With a mean-field microkinetic model on optB88-vdW//rev-vdW-DF2 (worse than guessing on published processes), we obtain for thermally activated (plasma-free) ALD of Al3Sc on Al3Sc(111) exposing both Al and Sc, exposures in the order ScI3, AlCl3, H2 (doses: 10 Pa for 2 s then 100 Pa for 10 s then 100 Pa for 10 s, with 5 s purges) (remark: this model missed its lab check; saturation is unsure, as dense layers rebuild the surface; no growth of Al3Sc, with solid ScCl3 favoured; that may be false, as this functional puts deposition too far uphill; not yet steady) a net number of Al atoms deposited per unit area per cycle at 200 °C of -0.058 atoms/nm² and a net number of Sc atoms deposited per unit area per cycle at 200 °C of -0.019 atoms/nm². With a mean-field microkinetic model on optB88-vdW//rev-vdW-DF2 (worse than guessing on published processes), we obtain for thermal ALD of TiAl on Al-terminated γ-TiAl(110) from Ti(N(CH3)2)3Cp, then AlH(CH3)2 (doses: 10 Pa for 2 s then 100 Pa for 10 s, with 5 s purges) (remark: this model missed its lab check; the model has no sink for the precursor's carbon, so any that stays limits growth; the cycles deposit an excess of the co-reactant's metal, with solid C favoured; the co-reactant alone keeps depositing its own metal) a net number of Al atoms deposited per unit area per cycle at 400 °C of 52 atoms/nm² and a net number of Ti atoms deposited per unit area per cycle at 400 °C of 0.00 atoms/nm². Calculations on thermal ALD of RhAl on Al/Rh-terminated RhAl(110) from Rh(acac)3, then Al(N(CH3)2)3, then H2 (doses: 10 Pa for 2 s then 100 Pa for 10 s then 100 Pa for 10 s, with 5 s purges, acac: acetylacetonate) with a mean-field microkinetic model on RPBE//rev-vdW-DF2 (worse than guessing on published processes) (remark: this model missed its lab check; the model has no sink for the precursor's carbon, so any that stays limits growth; no growth of RhAl, with solid AlN favoured; that may be false, as this functional puts deposition too far uphill; not yet steady) yield a net number of Al atoms deposited per unit area per cycle at 300 °C of 0.022 atoms/nm² and a net number of Rh atoms deposited per unit area per cycle at 300 °C of 0.00 atoms/nm². Calculations on three-step thermal ALD of CoAl on the Al/Co-terminated (110) surface of CoAl with Co(CO)3(NO), Al(N(CH3)2)3 and H2 dosed in that order (doses: 10 Pa for 2 s then 100 Pa for 10 s then 100 Pa for 10 s, with 5 s purges) with a mean-field microkinetic model on r2SCAN+rVV10//rev-vdW-DF2 (worse than guessing on published processes) (remark: this model missed its lab check; growth from the precursor alone may be false; the model has no sink for the precursor's carbon, so any that stays limits growth; saturation is unsure, as dense layers rebuild the surface; the slab's lower magnetic state isn't used; no growth of CoAl, with solid AlN favoured; that may be false, as this functional puts deposition too far uphill; not yet steady) yield a net number of Al atoms deposited per unit area per cycle at 100 °C of 0.00 atoms/nm² and a net number of Co atoms deposited per unit area per cycle at 100 °C of 0.086 atoms/nm². With a mean-field microkinetic model on r2SCAN+rVV10//rev-vdW-DF2 (worse than guessing on published processes), we obtain for thermal ALD of CuAl2 on Al-terminated θ-CuAl2(001) from Cu(P(CH3)3)(acac), then Al(C2H5)3 (doses: 10 Pa for 2 s then 100 Pa for 10 s, with 5 s purges, acac: acetylacetonate) (remark: this model missed its lab check; the precursor already loosens a ligand as it lands; the model has no sink for the precursor's carbon, so any that stays limits growth; saturation is unsure, as dense layers rebuild the surface; no growth of CuAl2, with solid Al2O3 favoured; that may be false, as this functional puts deposition too far uphill; not yet steady) a net number of Al atoms deposited per unit area per cycle at 100 °C of 0.00 atoms/nm² and a net number of Cu atoms deposited per unit area per cycle at 100 °C of 0.0080 atoms/nm². Calculations on thermal ALD of Al3Ta on Al-terminated Al3Ta(110) from Ta((CH3)3CN)(N(CH3)2)3, then AlCl3, then H2 (doses: 10 Pa for 2 s then 100 Pa for 10 s then 100 Pa for 10 s, with 5 s purges) with a mean-field microkinetic model on rev-vdW-DF2 (worse than guessing on published processes) (remark: this model missed its lab check; growth from the precursor alone may be false; the model has no sink for the precursor's carbon, so any that stays limits growth; some by-products' volatility is assumed; saturation is unsure, as dense layers rebuild the surface; no growth of Al3Ta, with solid TaC favoured; that may be false, as this functional puts deposition too far uphill) yield a net number of Al atoms deposited per unit area per cycle at 100 °C of 0.00 atoms/nm² and a net number of Ta atoms deposited per unit area per cycle at 100 °C of 0.00 atoms/nm². With a mean-field microkinetic model on RPBE//rev-vdW-DF2 (worse than guessing on published processes), we obtain for thermal ALD of RuAl on Al-terminated RuAl(100) from Ru(acac)3, then AlH3(N(CH3)3) (doses: 10 Pa for 2 s then 100 Pa for 10 s, with 5 s purges, acac: acetylacetonate) (remark: this model missed its lab check; the model has no sink for the precursor's carbon, so any that stays limits growth; some by-products' volatility is assumed; saturation is unsure, as dense layers rebuild the surface; the cycles deposit an excess of the co-reactant's metal, with solid Al2O3 favoured; the co-reactant alone keeps depositing its own metal) a net number of Al atoms deposited per unit area per cycle at 200 °C of 6.7 atoms/nm² and a net number of Ru atoms deposited per unit area per cycle at 200 °C of 0.012 atoms/nm².